With GFN1-xTB (tight binding), we obtain for SnSi$_5$C$_6$ (#156) an elastic constant C$_{13}$ of 82.41 GPa, an elastic constant C$_{33}$ of 425.4 GPa and an elastic constant C$_{44}$ of 96.84 GPa.
Calculations on PbGe$_2$Te$_3$ (#164) with PBE yield an elastic constant C$_{13}$ of 30.50 GPa, an elastic constant C$_{33}$ of 75.67 GPa, an elastic constant C$_{44}$ of 49.57 GPa, a Poisson's ratio ν$_H$ in the Hill approximation of 0.196, a polycrystalline P-wave velocity of 3.624 km/s and a speed of sound (shear waves, polycrystal) of 2.229 km/s.